* hexagonal gallium nitride, Ag_{Ga} defect, charge 0, spin 1, about Cs symmetry, nucleus: Ga with 4 N at 1.94 to 1.95 Å, 1.94 Å from the atom with the most spin, mean of 2 alike, the lower in axial coupling's size of 2 such: PBEsol on HSE06 geometries quadrupole coupling eQVzz/h of ⁶⁹Ga 7.78 MHz, net spin on the atom (in its Voronoi cell) 0.001 electrons
* beta-gallium oxide (#12), As_{Ga} defect, charge +1, spin 1/2, on the Ga site with 4 O at a mean 1.84 Å, about Cs symmetry, nucleus: Ga with 6 O at 1.93 to 2.07 Å, 3.35 Å from the atom with the most spin, mean of 2 alike: DD-PBE0 on HSE06 geometries (remark: this charge is never the stable one) quadrupole coupling eQVzz/h of ⁶⁹Ga 11.2 MHz, net spin on the atom (in its Voronoi cell) 0.004 electrons